Crystal & Case & Method & Remark & QTAIM charge of the attacked Ge center [e] & q$_{Bader}$(leaving Ge) [e] & net Bader charge on the reacting molecule's Cl [e] & Transferred-H Bader charge [e] \\
\hline
amorphous GeSe & reaction Ge-Ge + HCl → Ge-Cl + H-Ge of one molecule with one Ge-Ge bond, at one 2.47 Å bond picked as typical, with the attacked Ge bonded to 2 Se and 2 Ge, and the leaving Ge to 2 Se and 2 Ge at angles of 91°, 102° and 151° to the bond, with the molecule beside it, before it reacts & r2SCAN+rVV10 & a learned potential made the glass & 0.53 & 0.52 & -0.37 & 0.30 \\